Simulation summary

DFT (PBEsol) predicts that La3PdGa3Ge2(10-10) (P-62m, #189) (6.3 Å film) has a work function of 2.8 eV.
hybrid DFT (HSE06) gives Ni3In(311) (Pm-3m, #221) (5.6 Å film) (remark: doubtful) a work function of 4.1 eV.
DFT (PBEsol) predicts that TiNbC2(110) (P4/mmm, #123) (4.4 Å film) has a work function of 3.6 eV.
MS1 predicts that MgYSc4(101) (P4/mmm, #123) (9.6 Å film) has a work function of 3.0 eV.
mBEEF gives LaFe2Si(11-20) (R3m, #160) (5.9 Å film) a work function of 3.6 eV.
DFT (r2SCAN) predicts that Rh4Zn3Sb(100) (I4/mmm, #139) (8.6 Å film) has a work function of 4.7 eV.
r2SCAN+SOC gives Zr2RhAu6(010) (C2/m, #12) (3.8 Å film) a work function of 4.7 eV.
hybrid DFT (HSE06) gives the (010) surface of Pd2Se3 (Pbcn) (13.0 Å film) a work function of 5.7 eV.
DFT-LDA predicts that Fe2Co3(10-11) (R-3m, #166) (8.5 Å film) (remark: not the ground state) has a work function of 4.5 eV.
SOGGA predicts that a (001) slab of TiZnBi (about 14 Å thick ({001} on the underlying tetragonal axes), with As for the outermost Bi) has a work function of 4.0 eV.
BLYP predicts that Ti2V2Ir(101) (I4/mmm, #139) (11.9 Å film) has a work function of 2.3 eV.
DFT (PBEsol) predicts that the (100) surface of Ga3NAsSb (Imm2) (7.5 Å film) has a work function of 4.5 eV.
BEEF-vdW gives the (010) surface of In5P2Sb3 (Immm) (11.5 Å film) a work function of 4.5 eV.
DFT (r2SCAN) gives TiTa2Nb6(001) (C2/m, #12) (15.1 Å film) a work function of 3.9 eV.
DFT (r2SCAN) predicts that a (110) slab of GaAlGe (about 11 Å thick (on the ordered crystal's own axes)) has a work function of 4.4 eV.
DFT (r2SCAN) gives FeNiSe4(010) (P21/c, #14) (11.6 Å film) (remark: doubtful) a work function of 4.8 eV.
rVV10 predicts that a two-dimensional (2D) nanosheet of PdTaF6 (C2/m, #12) (1 layer) has a work function of 6.4 eV.
DFT (PBEsol) gives Rh6Al2B(111) (Fm-3m, #225) (9.0 Å film) a work function of 5.0 eV.
HSEsol+SOC gives the (010) surface of ZrGe (Cmcm) (10.1 Å film) a work function of 3.4 eV.
hybrid DFT (HSE06) gives a (100) slab of NbPt (about 9 Å thick) a work function of 4.7 eV.
rVV10 predicts that a (0001) slab of Ru2IrO6 (about 8 Å thick ({111} on the underlying cubic axes)) has a work function of 5.5 eV.
PBEsol+SOC predicts that Mg2Sc2Co(101) (I4/mmm, #139) (12.3 Å film) has a work function of 3.1 eV.
hybrid DFT (HSE06) gives a (100) slab of Fe4Pt2Pd2Ni (about 11 Å thick (on the ordered crystal's own axes), with Mn for the outermost Pd) a work function of 3.9 eV.
DFT-LDA predicts that InNiO3(001) (Pnma, #62) (10.2 Å film) (remark: doubtful) has a work function of 6.0 eV.
r2SCAN+SOC gives Zr2AgAl2(100) (P4/mbm, #127) (16.6 Å film) a work function of 3.8 eV.
DFT (r2SCAN) predicts that Nb3Al2(100) (P4/mbm, #127) (10.4 Å film) has a work function of 4.2 eV.
DFT (PBEsol) gives YNb2Ru3(110) (P4/mmm, #123) (6.7 Å film) a work function of 4.1 eV.
DFT (r2SCAN) gives the (10-10) surface of Mg3Ir2RhIn3 (P-62m) (6.6 Å film) a work function of 4.2 eV.
PBEsol+D3(BJ) gives MgZnGa(11-20) (P-6m2, #187) (6.5 Å film) a work function of 4.2 eV.
DFT (r2SCAN) predicts that PtSbSe(11-20) (P3m1, #156) (7.8 Å film) has a work function of 4.7 eV.
DFT (r2SCAN) gives V2Ir3Zn(101) (P4/mmm, #123) (10.7 Å film) a work function of 4.4 eV.
DFT (r2SCAN) gives the (110) surface of V2Rh3 (Immm) (6.5 Å film) a work function of 4.8 eV.